Simulation summary

tetragonal Pt10PbGeP2 in I4/mmm by r2SCAN+SOC (remark: doubtful: it includes the strain energy of another functional's geometry) → alloy formation enthalpy from the P4/mmm parent compounds Pt5PbP and Pt5GeP 12.14 meV/atom